Computed values

reaction NHF2(g) → NF2(g) + H(g) | PBE0-D3(BJ)//ωB97X-D3(BJ) (remark: not checked against measurements) | bond dissociation energy at 0 K: 2.91 eV
gas-phase dissociation RuCpH(CO) → RuH(CO) + Cp | ωB97M-V//ωB97X-D3(BJ) (remark: not checked against measurements) | bond dissociation energy at 0 K: 3.75 eV
gas-phase dissociation n-Si4H10 → Si2H5 + Si2H5, parent molecule: tetrasilane | B2GP-PLYP-D3(BJ)//ωB97X-D3(BJ) (remark: not checked against measurements) | bond dissociation energy at 0 K: 3.12 eV
reaction CHF2I(g) → CF2I(g) + H(g) | PBE0-D3(BJ)//ωB97X-D3(BJ) (remark: not checked against measurements) | bond dissociation energy at 0 K: 3.99 eV
gas-phase dissociation HfMeCl → HfCl + CH3 | PBE0-D3(BJ)//ωB97X-D3(BJ) (remark: not checked against measurements) | bond dissociation energy at 0 K: 3.12 eV
gas-phase dissociation B(iPr)Cl2 → BCl2 + iPr | ωB97M-V//ωB97X-D3(BJ) (remark: not checked against measurements) | bond dissociation energy at 0 K: 4.29 eV
gas-phase dissociation MeSH → SMe + H, parent molecule: methanethiol | CCSD(T)//ωB97X-D3(BJ) (remark: not checked against measurements) | bond dissociation energy at 0 K: 3.66 eV
reaction GeHCl2(g) → GeCl2(g) + H(g) | B2GP-PLYP-D3(BJ)//ωB97X-D3(BJ) (remark: not checked against measurements) | bond dissociation energy at 0 K: 1.23 eV